{"compound": "HfMnGe", "space_group": "I4/mmm, no. 139", "method": "r²SCAN", "mean Bader charge (Hf) [e]": 1.42, "mean Bader charge (Mn) [e]": 0.22, "mean Bader charge (Ge) [e]": -1.64}
{"compound": "YPdSn3", "space_group": "Cmmm, no. 65", "method": "r²SCAN", "mean Bader charge (Y) [e]": 1.68, "mean Bader charge (Pd) [e]": -1.09, "mean Bader charge (Sn) [e]": -0.20}